First-principles data

Task: estimate the DFT (PBEsol) result for Cu1 Zr1 [Pm-3m, cubic] ((111) plane strained biaxially by +1%) (remark: doubtful: the average over energy may be far from the value at the Fermi level itself, and can even change the other way).
Answer: density of states within about 0.2 eV of the Fermi energy 1.381 states/eV per atom

Q: What does DFT (PBE) give for MnP-type platinum silicide ((001)-plane biaxial strain: -3.6%, cell clamped out of plane) (remark: doubtful: the k-mesh, or the interpolation on it, may be too coarse)?
A: The density of states within about 0.2 eV of the Fermi energy is 0.218 states/eV per atom.

Task: estimate the DFT (PBE) result for Mo3 Nb1 [P4/mmm, tetragonal].
Answer: density of states within about 0.2 eV of the Fermi energy 0.499 states/eV per atom and average vF 7.283 10⁵ m/s

Q: What does DFT (r2SCAN) give for Ni4SiGe3 [Pm] (+1.5% uniaxial strain along [100])?
A: The density of states within about 0.2 eV of the Fermi energy is 0.262 states/eV per atom, the strain energy per atom is 1.648 meV per atom and the applied uniaxial stress (σ > 0 for tension) is 2.668 GPa.

Q: What does LAK give for Co1 Ru1 [Cmme, orthorhombic] (cell parameters taken from CoFe)?
A: The density of states within about 0.2 eV of the Fermi energy is 0.916 states/eV per atom, the average vF is 4.499 10⁵ m/s, the spin polarisation of the electronic states near the Fermi level is -16.73 % and the maximum atom-resolved spin moment is 2.039 Bohr magnetons.

Task: estimate the DFT (LDA) result for MoNbS4 [P-6m2] (on the lattice of MoReS4).
Answer: density of states within about 0.2 eV of the Fermi energy 0.412 states/eV per atom

Q: What does DFT (PBEsol) give for B2 cobalt aluminide [Pm-3m, cubic] (cell parameters taken from CoFe)?
A: The density of states within about 0.2 eV of the Fermi energy is 0.445 states/eV per atom, the average vF is 3.061 10⁵ m/s and the maximum atom-resolved spin moment is 0.000 Bohr magnetons.

Q: What does DFT (PBE) give for Al1 Cu2 Mo1 [F-43m, cubic]?
A: The density of states within about 0.2 eV of the Fermi energy is 0.813 states/eV per atom, the average vF is 2.787 10⁵ m/s, the spin polarisation of the electronic states near the Fermi level is 14.02 %, the maximum atom-resolved spin moment is 1.115 Bohr magnetons, the polarization-averaged intraband plasma energy is 3.882 eV and the directionally averaged resistivity–mean free path product is 11.11 10⁻¹⁶ Ω m².

Q: What does DFT (PBE) give for Co2 Mo1 Ta1 [Cmmm, orthorhombic] (+1.2% shear, axes [001] and [100]) (remark: doubtful: the k-mesh, or the interpolation on it, may be too coarse)?
A: The density of states within about 0.2 eV of the Fermi energy is 0.975 states/eV per atom and the average vF is 3.767 10⁵ m/s.

Task: estimate the SCAN result for CdSnSeTe [R3m].
Answer: density of states within about 0.2 eV of the Fermi energy 0.135 states/eV per atom

Task: estimate the WC result for Cr [Im-3m].
Answer: density of states within about 0.2 eV of the Fermi energy 0.683 states/eV per atom and average vF 5.420 10⁵ m/s

Task: estimate the PW91 result for As1 Ga1 In2 P2 [P-3m1, trigonal].
Answer: density of states within about 0.2 eV of the Fermi energy 0.453 states/eV per atom

Task: estimate the r2SCAN+rVV10 result for Co1 Ge2 Ni1 [Pmn21, orthorhombic].
Answer: density of states within about 0.2 eV of the Fermi energy 0.321 states/eV per atom

Q: What does DFT (PBEsol) give for Ge1 Pt3 Si3 Ti1 [Pm, monoclinic] (uniaxial strain ε = +2% along [010])?
A: The density of states within about 0.2 eV of the Fermi energy is 0.550 states/eV per atom, the strain energy per atom is 2.104 meV per atom and the applied uniaxial stress (σ > 0 for tension) is 2.244 GPa.

Task: estimate the DFT (r2SCAN) result for Ti2SiGe3 [C2].
Answer: density of states within about 0.2 eV of the Fermi energy 0.335 states/eV per atom

Q: What does DFT (PBE) give for CoNi2Cu3Sn2 [Pm] (+1.5% uniaxial strain along [100])?
A: The density of states within about 0.2 eV of the Fermi energy is 0.599 states/eV per atom.

Task: estimate the MS2 result for δ-tantalum mononitride [Fm-3m, cubic].
Answer: density of states within about 0.2 eV of the Fermi energy 0.404 states/eV per atom, arithmetic mean of the Voigt and Reuss shear moduli 116.4 GPa, VRH Young's modulus 315.2 GPa, C11 771.5 GPa, C12 154.0 GPa and C44 52.10 GPa
When TaN (hcp) is measured, the Young's modulus is 575.6 GPa.

Task: estimate the PBE+D3(BJ) result for rock-salt LuS [Fm-3m] (-1% biaxial strain in the (110) plane) (remark: doubtful: the k-mesh, or the interpolation on it, may be too coarse).
Answer: density of states within about 0.2 eV of the Fermi energy 0.398 states/eV per atom and average vF 9.542 10⁵ m/s

Task: estimate the MS2 result for SrBeTiPb2 [P4/nmm] (-1.5% biaxial strain in the (001) plane) (remark: doubtful).
Answer: density of states within about 0.2 eV of the Fermi energy 0.384 states/eV per atom and maximum atom-resolved spin moment 1.275 Bohr magnetons

Q: What does BLYP give for Ga3 In2 P1 Sb4 [R3m, rhombohedral]?
A: The density of states within about 0.2 eV of the Fermi energy is 0.092 states/eV per atom.

Q: What does DFT (PBE) give for BaMnPBi [I4/mmm] (-4.5% uniaxial strain along [001], other dimensions held) (remark: not the ground state)?
A: The density of states within about 0.2 eV of the Fermi energy is 0.733 states/eV per atom, the spin polarisation of the electronic states near the Fermi level is -20.92 %, the maximum atom-resolved spin moment is 3.297 Bohr magnetons, the strain energy per atom is 13.54 meV per atom and the applied uniaxial stress (σ > 0 for tension) is -3.350 GPa.

Task: estimate the DFT (LDA) result for ZnIn [P-6m2] (on the lattice of CdIn).
Answer: density of states within about 0.2 eV of the Fermi energy 0.430 states/eV per atom and average vF 12.90 10⁵ m/s

Q: What does DFT (PBE) give for Fe1 Ni2 Pt1 [Pmma, orthorhombic] (uniaxial strain ε = +2.4% along [100])?
A: The density of states within about 0.2 eV of the Fermi energy is 0.759 states/eV per atom, the spin polarisation of the electronic states near the Fermi level is -56.01 % and the maximum atom-resolved spin moment is 2.959 Bohr magnetons.

Q: What does DFT (PBE) give for Mn1 W4 [R-3m, rhombohedral] (at 4.5 GPa)?
A: The density of states within about 0.2 eV of the Fermi energy is 1.089 states/eV per atom.

Task: estimate the AM05 result for Bi1 Ti3 [P63/mmc, hexagonal] ((0001) plane strained biaxially by +1%).
Answer: density of states within about 0.2 eV of the Fermi energy 1.602 states/eV per atom

Q: What does DFT (r2SCAN) give for Ga1 Li4 Ni5 [P4/m, tetragonal] (remark: doubtful)?
A: The density of states within about 0.2 eV of the Fermi energy is 0.468 states/eV per atom.

Task: estimate the DFT (PBE) result for N2 V1 W1 [Pmm2, orthorhombic] ((001) plane strained biaxially by +1.6%).
Answer: density of states within about 0.2 eV of the Fermi energy 0.510 states/eV per atom, strain energy per atom 11.66 meV per atom and average in-plane stress (tensile positive) 12.41 GPa

Task: estimate the DFT (LDA) result for Nb1 S4 W1 [P-6m2, hexagonal].
Answer: density of states within about 0.2 eV of the Fermi energy 0.419 states/eV per atom

Task: estimate the SCAN result for NiAs-type cobalt arsenide.
Answer: density of states within about 0.2 eV of the Fermi energy 0.619 states/eV per atom

Q: What does DFT (PBEsol) give for Mo1 N1 Ta1 [P4/nmm, tetragonal]?
A: The density of states within about 0.2 eV of the Fermi energy is 0.266 states/eV per atom.

Task: estimate the DFT (PBEsol) result for rock-salt TiC [Fm-3m] (-2% uniaxial strain along [001]).
Answer: density of states within about 0.2 eV of the Fermi energy 0.148 states/eV per atom, strain energy per atom 7.410 meV per atom and applied uniaxial stress (σ > 0 for tension) -11.39 GPa

Q: What does rev-vdW-DF2 give for Ta1 Te4 W1 [P-6m2, hexagonal]?
A: The density of states within about 0.2 eV of the Fermi energy is 0.545 states/eV per atom.